Simulation summary

r2SCAN on HSE06 geometries run on α-aluminum(III) oxide [R-3c], Ta_Al, charge -1, spin 3/2, about C3 symmetry, nucleus: O with 4 Al at 1.85 to 2.00 Å, 3.23 Å from the atom with the most spin, mean of 3 alike finished: ¹⁷O quadrupolar coupling constant CQ = 2.17 MHz, Voronoi spin population of the atom = 0.016 electrons
HSE06 hybrid DFT run on monoclinic HfO2 [P21/c], Lu on Hf's site next to Sc on Hf's site, charge -1, spin 1/2, about C1 symmetry, nucleus: O with 3 Hf at 2.04 to 2.19 Å, 2.71 Å from the atom with the most spin (remark: this charge is never the stable one; the sign means little, as η is near 1) finished: ¹⁷O quadrupolar coupling constant CQ = -1.53 MHz, asymmetry parameter η = 0.96